| Crystal | Space group | Case | Method | Result | measured |
|---|---|---|---|---|---|
| GeSe | - | freestanding sheet, +1% in-plane biaxial strain | PW91 | lowest optical phonon at the zone centre (negative if imaginary) 68.84 cm⁻¹ | - |
| CoPtGeSi | #31 | - | SevenNet-0 (machine-learned potential) | lowest optical phonon at the zone centre (negative if imaginary) 55.78 cm⁻¹ | - |
| cubic BaCl₂ | - | +1.5% uniaxial deformation along [001] | PBE | lowest optical phonon at the zone centre (negative if imaginary) 112.5 cm⁻¹; mean electronic relative permittivity 2.880; long-wavelength refractive index (mean over directions) 1.697; birefringence (extraordinary less ordinary index) 0.005 | unstrained BaCl2 (monoclinic): refractive index 1.736 (at 589 nm) |
| α-Ti | #194 | (0001) in-plane biaxial strain of -1.6% | SevenNet-0 (machine-learned potential) | lowest optical phonon at the zone centre (negative if imaginary) 55.38 cm⁻¹ | - |
| ordered Mg₀.₅Hg₀.₅Se₀.₅Te₀.₅ | #160 | - | SevenNet-0 (machine-learned potential) | lowest optical phonon at the zone centre (negative if imaginary) 41.59 cm⁻¹ | - |
| wurtzite BN | - | - | PW91 | lowest optical phonon at the zone centre (negative if imaginary) 482.5 cm⁻¹ | - |
| ordered Si₀.₅Ge₀.₂₅Sn₀.₂₅ | #25 | - | PBEsol | lowest optical phonon at the zone centre (negative if imaginary) 70.22 cm⁻¹ | - |
| NbTiAl₁₀ | #148 | - | PET-OMAD-S (machine-learned potential) | lowest optical phonon at the zone centre (negative if imaginary) 141.5 cm⁻¹ | - |